Calculations on Li₂₃Sr₆ (Fm-3m, #225) with r2SCAN yield a nearest neighbours (Li–Li) of 3.06 Å and a nearest neighbours (Li–Sr) of 3.64 Å.
With r²SCAN+U, we obtain for melilite-type Ba₂MnO₇Si₂ an electrons per atom (filled shells, O 2p) of 5.3 and a band centre from the valence band top (filled shells, O 2p) of -3.34 eV.
Calculations on CaIrPd (Imma, #74) with r2SCAN yield a formation energy of -0.58 eV/atom.
With r2SCAN, we obtain for Ag4In2Ga (P3m1) a colour CIELAB (L*) of 90, a colour CIELAB (a*) of 2, a colour CIELAB (b*) of -1 and a colour CIELAB (C*) of 2.
With r²SCAN+rVV10, we obtain for chalcopyrite As₂SnZn (I-42d, #122) a mean electron effective mass of 0.04 m_e.
Calculations on HgO₄Rb₆ (P6₃mc, #186) with r2SCAN yield a mean Bader basin volume (Rb) of 25.4 Å³, a mean Bader basin volume (Hg) of 20.9 Å³ and a mean Bader basin volume (O) of 18.9 Å³.
Calculations on 2H-NbTe₂ (P6₃/mmc, #194) with HSE06 yield a sizes of the largest moments within atomic spheres (Nb) of 0.69 μB.
Calculations on Cl₈Cs₃W (Cmc2₁, #36) with r²SCAN+U+rVV10 yield a magnetisation of 0.030 T.
With HSE06, we obtain for As₂CaO₇V (P2₁/c, #14) a sizes of the largest moments within atomic spheres (V) of 0.71 μB.
Calculations on Sc6CuAg5 (Immm) with r2SCAN yield a reflectance (450 nm) of 37 %, a reflectance (550 nm) of 32 %, a reflectance (633 nm) of 44 % and a reflectance (650 nm) of 47 %.
Calculations on IrLa₆Pt₅ (C2/m, #12) with r2SCAN yield a daylight through a 10 nm film of 37 %, a width of hyperbolic range of 0.00 eV and a mean interband ε2 from 800 to 2500 nm of 6.3.
With HSE06, we obtain for Al₂O₅Ti (Cmc2₁, #36) a calculated band gap of 5.03 eV.
With r2SCAN, we obtain for V4MoCr3 (Pmmm) a resistivity times mean free path along worst axis of 11.6 ×10⁻¹⁶ Ω m² and a spin polarisation of current of -7 %.
Calculations on YZr2Co3 (P4/mmm) with r2SCAN yield a shear modulus of 65.4 GPa, a Young's modulus of 165 GPa, a Poisson ratio of 0.26, a density of 7.12 g/cm³, a hydrostatic bulk modulus of 114 GPa and a universal anisotropy index of 0.10.
With r2SCAN, we obtain for FeHf₂Ru (P4/mmm, #123) a largest spin moment within a sphere of 1.10 μB.
Calculations on RbKCaF4 (I4mm) with r2SCAN yield a nearest neighbours (Ca–F) of 2.20 Å, a nearest neighbours (K–F) of 2.61 Å and a nearest neighbours (Rb–F) of 2.63 Å.